{"compound": "amorphous InZnO_x (In/Zn = 5/1)", "system": "O atom (bonded to 3 In and 1 Zn; 2.25 Å from the defect) at interstitial H (charge -1; as H on metal; nearest metals In at 1.7 Å, In at 2.5 Å, In at 3.1 Å, In at 3.3 Å and In at 3.4 Å)", "method": "r²SCAN", "remark": "not checked against measurements; a learned potential made the glass; usually not the lowest form at this charge; includes a lasting rearrangement of the glass; without the cell's charged background, about 0.2 eV higher per unit of positive charge; with the core hole its sign may differ", "initial-state oxygen 1s core-electron binding energy minus its mean value in the film without defects [eV]": -0.26, "ΔE_B(O 1s, initial state) with respect to the same site in the defect-free cell [eV]": -0.10}
{"compound": "Cr at the Σ9 symmetric tilt boundary with GB plane (114) and tilt axis [1-10] in bcc Mo", "system": "solute swapped for a Mo atom 3.4 Å from the plane of the boundary, one per 0.84 nm² of boundary area", "method": "r²SCAN", "remark": "this method missed its lab check", "segregation energy relative to a substitutional site in bulk Mo (negative = favorable segregation) [eV]": -0.05}